Simulation summary

We ran r2SCAN on Co on Al's site in Al7BN8 (Cm) (an ordered alloy, on the 4b site with 4 N neighbours at a mean 1.90 Å) and found that its μ_Co in the PAW sphere at defect charge state q = 0 is 2.81 Bohr magnetons, its μ_Co in the PAW sphere at defect charge state q = -1 is 2.47 Bohr magnetons and its μ_Co in the PAW sphere at defect charge state q = -2 is 1.99 Bohr magnetons.

When Ge-site Co (Co_Ge) in alpha-quartz GeO₂ (P3₁21, no. 152) is calculated with r2SCAN (remark: this charge state isn't settled), the μ_Co in the PAW sphere at defect charge state q = +4 is 2.10 Bohr magnetons, the μ_Co in the PAW sphere at defect charge state q = +1 is 2.52 Bohr magnetons, the μ_Co in the PAW sphere at defect charge state q = 0 is 3.20 Bohr magnetons, the μ_Co in the PAW sphere at defect charge state q = -1 is 3.01 Bohr magnetons and the μ_Co in the PAW sphere at defect charge state q = -2 is 2.63 Bohr magnetons.